formula; space group; system; functional; remark; result
oxygen interstitial close to the amorphous ZrO2/amorphous Al2O3 interface; -; interface 1, depth 4.9 Å into a-Al2O3, CN(Al) = 2 and CN(O) = 1 for charge +2, CN(Al) = 4 for charge -2; TASK; "one site in one model; shallow levels aren't counted; includes a wider rearrangement of the stack"; "energetically favored charge state with the Fermi level at the top of the valence band of amorphous ZrO2 0.00 e; thermodynamically stable charge state for EF at the a-ZrO2 CBM -2 e"
OH-terminated amorphous SiO2 (4.1 OH nm⁻²); -; "band of the twist of CH2 bonded to C and N (mixed with the wag of CH2 bonded to C and N; one mode per cell) at the reacting site after the step O-H* + (O)2Hf(NEtMe)2* → (O)3Hf(NEtMe)* + HNEtMe (earlier: Hf(NEtMe)4 binds at O-H and loses NEtMe as HNEtMe, then the grafted group loses NEtMe as HNEtMe to another O-H), computational cell 1.5 nm² in area"; r²SCAN+rVV10; "such values missed their lab check in r2SCAN+rVV10; one small patch, and a learned potential made the glass; the product may have lower forms"; ω_harm 1339 1/cm
amorphous phase of In-Ga-Zn-O with 4:2:3 cation stoichiometry; -; "O atom (of a hydroxyl; neighbours In at 2.17 Å (which has 5 O), In at 2.32 Å (6 O), In at 2.34 Å (6 O); H at 0.974 Å; 0.97 Å from the defect) at interstitial H (charge +1; as a hydroxyl; nearest metals Zn at 2.4 Å, In at 2.4 Å, In at 2.7 Å, In at 2.8 Å and In at 3.0 Å), broadening = 1 eV, energy calibrated to expt. ZnO peak"; r²SCAN with a full core hole; "such values missed their lab check; a learned potential made the glass"; "onset energy of the oxygen K-edge NEXAFS spectrum at the 0.25 Mb level 533.21 eV; centroid energy of the O K-edge absorption spectrum between 528 and 548 eV 539.51 eV; oxygen K-edge absorption peak energy (1st of 4 peaks) 534.7 eV; energy position of oxygen K-edge XANES peak 2 of 4 538.9 eV; O K-edge photoabsorption peak location (no. 3 of 4) 541.9 eV; E_peak (O K-edge XAS, peak 4 of 4) 546.6 eV"
gaseous BiPh3; -; name: triphenylbismuth; binary-encounter-Bethe (BEB) theory on G0W0 levels//ωB97X-D3(BJ); not checked against measurements; "total ionisation cross section σ_ion for 70 eV electrons 48.3 Å²; total ionisation cross section σ_ion for 100 eV electrons 46.2 Å²; total ionisation cross section σ_ion for 200 eV electrons 35.8 Å²; total ionisation cross section σ_ion for 500 eV electrons 20.7 Å²; total ionisation cross section σ_ion for 1000 eV electrons 12.4 Å²"
aqueous oxidation of the Si-Si bond of SiH3-SiH3 (a cluster model of silicon) by H2O2 with H3O⁺; -; concerted oxidation pathway, 3 extra explicit waters, 1 mol L⁻¹ pre-associated etchant; ωB97M-V/SMD//B3LYP-D4; this method missed its lab check; "in vacuo electronic energy contribution to the free energy of activation at 25 °C 118.2 kJ mol⁻¹; continuum solvation contribution to the Gibbs energy of activation at 25 °C -35.0 kJ mol⁻¹; ZPE contribution to ΔG‡ at 25 °C 1.5 kJ mol⁻¹; thermal enthalpy contribution to ΔG‡ at 25 °C -1.1 kJ mol⁻¹; entropy term (-TΔS) of the free energy barrier at 25 °C 49.0 kJ mol⁻¹"
an extra Hf atom in amorphous Ir45Ta55; -; relaxed from the largest voids, mean over sites; RPBE on r²SCAN geometries; "not checked against measurements; a learned potential made the glass"; "solution energy referenced to bulk Hf 0.36 eV; dissolution energy at the saddle point of the lowest-barrier hop, relative to bulk Hf 1.75 eV"
bare Co(0001) surface; -; ordered monolayer of the carboxylic acid C12H24O3 (R-COOH → RCOO* + ½ H2, R = 11-hydroxyundecyl), surface density 3.81 molecules per nm², 1 in each cell; optB88-vdW on rev-vdW-DF2 geometries; not checked against measurements; grafting energy per molecule from the vapour onto the ungrafted surface (favourable when negative) -2.39 eV
wurtzite AlN with Ca on 2.08% of the cation sites and O on 2.08% of the anion sites; -; 0 GPa, one Al47CaN47O quasirandom supercell, spatially uniform +P to −P switching through P6_3/mmc; r²SCAN+rVV10; "this method missed its lab check; real films switch at far lower fields"; "intrinsic coercive field from max. dE/dP along the path, forward switching 30.5 MV/cm; backward-switching intrinsic Ec, from the steepest gradient of the energy–polarization path 30.5 MV/cm"
Mo-doped rutile GeO2 (P42/mnm) with 6.25% of the Ge sites substituted (2.2×10²¹ cm⁻³); -; neutral dopants in a periodic supercell, undoped r2SCAN lattice parameters, without SOC; r2SCAN meta-GGA; "not checked against measurements; one dopant per cell can't show mixed charge states"; free carriers per dopant in the host bands 0.00
Cl on O's site in amorphous In-Zn oxide (In:Zn = 2:1); -; charge +1, as a chloride ion, with Cl bonded to In at 2.58 Å, In at 2.69 Å, In at 2.81 Å, In at 2.83 Å; r2SCAN meta-GGA; a learned potential made the glass; "highest harmonic vibrational frequency of the defect atoms (host fixed) 271 1/cm; AIM charge q(Cl) of that atom -0.69 e"
wet-etch step in which aqueous HF and H3O⁺ together break the Ge-O bond of the SiGe oxide model Ge(OH)F2-OSiH3; -; 1 M pre-complexed etchant, +3 explicit H2O, associative route; ωB97M-V/SMD//B3LYP-D4; this method missed its lab check; ΔG of the product complex vs. separated reactants (25 °C) -23.3 kJ mol⁻¹
bulk MnCl2; R-3m; etch reaction MnCl2(s) + 2 H2(g) → MnH2(g) + 2 HCl(g); HSE06-D3(BJ)//r²SCAN+rVV10; only r2SCAN+rVV10 has a lab check's verdict; energy of the overall reaction per atom removed 5.88 eV
unsupported 5-cation-layer (111) slab cleaved from ferroelectric o-ZrO2 (Pca21); -; polar c axis, coverage of 4 H2O per 46 Å² on each face; one-shot HSE06 on r²SCAN+rVV10 orbitals and geometries; "not checked against measurements; some molecules are loosely bound and turn easily; sensitive to the arrangement of H; the k-mesh can miss a band edge"; electron affinity from the bulk CBM at the negative polar surface 1.57 eV
metallic silver (Ag); Fm-3m; silicon diffusing by the vacancy mechanism, occupying the Ag lattice site, associated with a missing Ag atom; optB86b-vdW on r²SCAN geometries; not checked against measurements; "migration energy for three-dimensional diffusion 0.42 eV; energy of the highest solute–vacancy exchange transition state above the lowest-energy solute–vacancy pair 0.41 eV; solute–vacancy binding energy (positive = attractive) 0.07 eV"
hydroxylated α-Al2O3(0001), with 15.3 bridging OH per nm²; -; "Cl atom (in Cl5Mo; bonded to Mo; accepting an H bond from O; one of 5 alike) of reacted MoCl5 (turned into Cl5HMoO (with OH from the slab, with no bond to the surface)), coverage 0.73 per nm²"; r²SCAN on r²SCAN+rVV10 geometries; other products may be lower; "ground-state q_Bader(Cl) -0.53 e; Bader atomic charge q(Cl) in the core-hole final state, hole charge counted 0.06 e; gain in QTAIM electron population of the adsorbate due to the core hole (exaggerates the charge transfer) 0.19; range of initial-state Cl 2p3/2 core-level shifts among like atoms (max − min) 0.47 eV"
non-crystalline Ga-Zn oxide of metal composition Ga:Zn = 1:2; -; O atom (neighbours Ga at 1.86 Å (which has 4 O), Ga at 1.87 Å (4 O), Zn at 1.96 Å (4 O)), pristine structure from quench run 5, 1 eV line broadening, absolute energy scale set by the measured peak of ZnO; LAK with a full core hole on r²SCAN geometries; "not checked against measurements; a learned potential made the glass"; "X-ray absorption cross-section σ at O K-edge peak 1 of 2 1.01 Mb; O K-edge XAS intensity at the top of peak 2 of 2 (as a cross section) 1.07 Mb"